Simulation summary

## zinc-blende chromous sulfide
r2SCAN meta-GGA results
shear modulus: 8 GPa
Young's modulus: 23 GPa

## orthorhombic GaSnNO4 in Pmn2_1
r2SCAN+rVV10 results
magnetic moment: 0.0 μB/atom

## monoclinic MgZr(BO3)2 in C2/c
r2SCAN meta-GGA results
shear modulus: 95 GPa
Young's modulus: 242 GPa

## tetragonal Hf2TiNbGa2 in P-4m2
r2SCAN meta-GGA results
logarithmic mean energy of the phonons that couple in r2SCAN: 14.8 meV
London penetration depth without defects in r2SCAN: 60 nm
coherence length without defects in r2SCAN: 229 nm
spread of the superconducting gap over the Fermi surface in r2SCAN: 53 %
product of λ and the phonons' mean square energy in r2SCAN: 189 meV²

## NiIn2Te4 in P-3m1
r2SCAN+rVV10 results
magnetic moment: 0.0 μB/atom

## Ag2ScRuO5 in P2/c
r2SCAN meta-GGA results
volume: 14 Å³/atom

## hexagonal tungsten mononitride in P6_3/mmc
r2SCAN meta-GGA results
magnetic moment: 0.0 μB/atom

## hexagonal TaSn in P6/mmm
r2SCAN meta-GGA results
volume: 23 Å³/atom

## orthorhombic Ca2Au2O3 in Pmma
r2SCAN meta-GGA results
magnetic moment: 0.0 μB/atom

## triclinic La2ZnNiS6 in P-1
r2SCAN+rVV10 results
volume: 20 Å³/atom

## triclinic CuSc3O6 in P-1
r2SCAN meta-GGA results
volume: 11 Å³/atom

## CaSc5Mn3 in P1
r2SCAN meta-GGA results
volume: 24 Å³/atom